DFT results

Compound	Space group	System	Theory	Remark	Result
tetragonal CsTl₂NbTe₄	I4̄2m	(1 0 0) facet, film thickness 20.5 Å	PBEsol	-	electron affinity χ 3.99 eV
triclinic In₂SiS₃	P1̄	isolated sheet, 3-layer stack	LDA	-	valence band maximum below the vacuum level 5.02 eV
monoclinic CaBiS₂Br	C2/m	(0 1 0) facet, film thickness 6.0 Å	r2SCAN	-	surface energy 0.67 J/m²
Ba4Hf3S10	I4/mmm	Bi substituting for Hf (site 2 of 2), 1 in 6	PBEsol	doubtful: the moment doesn't fit the electron count, so bands are partly filled on this k-mesh	M_tot per cell 0.512 μB; maximum local spin moment 0.040 μB
rhombohedral Al₅B₂N₇	R3m	-	PBEsol	-	ΔE_f -1.17 eV/atom
orthorhombic In₂Te₅	Cmc2₁	-	HSE06+D3	-	calculated density 5.781 g/cm3; mean NN distance 2.802 angstrom; length of lattice vector a 4.307 angstrom; lattice parameter b 16.76 angstrom; unit cell dimension c 13.81 angstrom; average distance from In to its 4 nearest neighbors 2.819 angstrom
monoclinic Ca₂PtAs₂	C2/m	-	PET-OMat-S (machine-learned potential)	without LO-TO splitting	maximum zone-center phonon frequency (no LO-TO splitting) 244 cm⁻¹
monoclinic Y₃Cu₂Ga₉	C2/m	-	HSE06	-	density of states within about 0.4 eV of the Fermi energy 0.287 states/eV per atom
rhombohedral H₃SeBr	R3m	-	HSE06+D3	-	second-order elastic constant C44 9.73 GPa; Poisson's ratio (Voigt–Reuss–Hill average) 0.272
rutile VO₂	P4₂/mnm	(1 0 1) facet, film thickness 4.8 Å	r2SCAN	-	total magnetic moment per atom 0.33 μB/atom
tetragonal BaAl₂S₄	I422	-	PBEsol	-	bulk modulus B 36 GPa
Y₄Ru₃Ni	-	(100) thin film, film thickness ~7 Å, {110}-oriented with respect to the parent cubic axes, Co in place of the outermost Ni	PBEsol	-	mean NN distance 2.816 angstrom; thickness between the outermost atoms 4.901 angstrom; nearest-neighbour separation between a substitutional atom and the host film 2.714 angstrom